r2SCAN+rVV10 run on Co2AlSi2(11-20) (P-3m1) on a Ru(10-11) (P63/mmc) substrate, coincidence cell 4 finished: work of separation = 4.54 J/m^2, minimum atom–atom distance between film and substrate = 2.33 angstrom, work function of the film minus that of the substrate = -0.0387 eV
r2SCAN+rVV10 run on SrO(100) (Fm-3m) on a GaN(10-10) (P63mc) substrate finished: work of separation = 1.04 J/m^2, minimum atom–atom distance between film and substrate = 1.97 angstrom, dipole-induced potential shift at the interface = -2.81 eV
r2SCAN+rVV10 run on Fm-3m Li2S(111) on Pm-3m BaSnO3(100), fit 2 finished: work of separation = 1.12 J/m^2, minimum atom–atom distance between film and substrate = 1.99 angstrom, dipole-induced potential shift at the interface = -0.652 eV
r2SCAN+rVV10 run on CuInO2(01-12) (R-3m) on a HfS2(0001) (P-3m1) substrate finished: work of separation = 0.482 J/m^2, minimum atom–atom distance between film and substrate = 2.84 angstrom, dipole-induced potential shift at the interface = -0.520 eV
r2SCAN+rVV10 run on Pt2Si(100) (I4/mmm) on a CuAl(001) (C2/m) substrate finished: work of separation = 2.91 J/m^2, minimum atom–atom distance between film and substrate = 2.39 angstrom, work function of the film minus that of the substrate = 1.36 eV
r2SCAN+rVV10 run on Sb(0001) (R-3m) on a Ti2AlN(0001) (P63/mmc) substrate finished: work of separation = 2.47 J/m^2, minimum atom–atom distance between film and substrate = 2.67 angstrom, work function of the film minus that of the substrate = -0.322 eV
r2SCAN+rVV10 run on Zr3AlN(010) (Cmcm) on a ZrRu(110) (Pm-3m) substrate finished: work of separation = 4.29 J/m^2, minimum atom–atom distance between film and substrate = 2.82 angstrom, work function of the film minus that of the substrate = -0.338 eV
r2SCAN+rVV10 run on I4/mmm In(110) on P6/mmm CoSn(10-10), fit 2 finished: work of separation = 2.03 J/m^2, minimum atom–atom distance between film and substrate = 2.57 angstrom, work function of the film minus that of the substrate = -0.271 eV
r2SCAN+rVV10 run on Co2MnSn(110) (Fm-3m) on a CoSi(110) (P213) substrate finished: work of separation = 3.64 J/m^2, minimum atom–atom distance between film and substrate = 2.17 angstrom, work function of the film minus that of the substrate = -0.554 eV
r2SCAN+rVV10 run on Rh(111)/Li-terminated LiAlO2(101) interface (remark: this method failed a lab check: a work of adhesion's change between two substrates) finished: work of separation = 0.860 J/m^2, work of adhesion (limited to the metal's work of cohesion) = 0.859 J/m^2, θc = 133 °
r2SCAN+rVV10 run on CsPbCl3(110) (Pm-3m) on a CuInS2(110) (I-42d) substrate finished: work of separation = 0.490 J/m^2, minimum atom–atom distance between film and substrate = 2.54 angstrom, dipole-induced potential shift at the interface = -0.748 eV
r2SCAN+rVV10 run on NiGe(101) (Pnma) on a Ge(111) (Fd-3m) substrate (remark: this method failed a lab check: work of separation) finished: work of separation = 2.15 J/m^2
r2SCAN+rVV10 run on LiPb(10-11) (R-3m) on a Pd3S(001) (Cmcm) substrate finished: work of separation = 2.45 J/m^2, minimum atom–atom distance between film and substrate = 2.43 angstrom
r2SCAN+rVV10 run on La(0001) (P63/mmc) on a HfC(100) (Fm-3m) substrate finished: work of separation = 2.22 J/m^2, minimum atom–atom distance between film and substrate = 2.58 angstrom, work function of the film minus that of the substrate = -0.876 eV
r2SCAN+rVV10 run on P3121 Te(10-10) on Cmce Ba2PdF6(100) finished: work of separation = 0.245 J/m^2, minimum atom–atom distance between film and substrate = 2.75 angstrom, dipole-induced potential shift at the interface = -0.0416 eV
r2SCAN+rVV10 run on Ar(100) (Fm-3m) on a Bi2TeO6(010) (Cmce) substrate finished: work of separation = 0.136 J/m^2, minimum atom–atom distance between film and substrate = 3.39 angstrom, dipole-induced potential shift at the interface = -0.349 eV